{"compound": "B2 ScPt", "space_group": "Pm3̄m, No. 221", "system": "at the r2SCAN equilibrium geometry", "method": "r2SCAN + spin-orbit coupling", "remark": "the lattice has imaginary phonons at 295 K in one or more functionals", "ρ₀λ product (constant mean free path approximation) [×10⁻¹⁶ Ω m²]": 8.28}
{"compound": "Cu3Au-type Pt₃Zn", "system": "at the r2SCAN equilibrium geometry", "method": "hybrid DFT (HSE06)", "ρ₀λ product (constant mean free path approximation) [×10⁻¹⁶ Ω m²]": 7.52}
{"compound": "NaBi", "space_group": "P4/mmm", "system": "r2SCAN structure", "method": "DFT (r2SCAN)", "remark": "without dispersion, so weakly bound layers or chains may lie too far apart; the lattice has imaginary phonons at 295 K in one or more functionals", "resistivity–mean free path product for transport along a, constant-λ approximation [×10⁻¹⁶ Ω m²]": 9.48, "resistivity–mean free path product for transport along c, constant-λ approximation [×10⁻¹⁶ Ω m²]": 36.8, "ρλ product (constant mean free path, from the direction-averaged conductivity) [×10⁻¹⁶ Ω m²]": 12.6}
{"compound": "Sr₂Pd", "space_group": "Pnma, No. 62", "system": "r2SCAN cell and atomic positions, with c > a > b", "method": "DFT (r2SCAN)", "resistivity–mean free path product for transport along a, constant-λ approximation [×10⁻¹⁶ Ω m²]": 42.8, "ρλ along the b axis at constant λ [×10⁻¹⁶ Ω m²]": 49.1, "resistivity–mean free path product for transport along c, constant-λ approximation [×10⁻¹⁶ Ω m²]": 36.9, "ρλ product (constant mean free path, from the direction-averaged conductivity) [×10⁻¹⁶ Ω m²]": 42.4}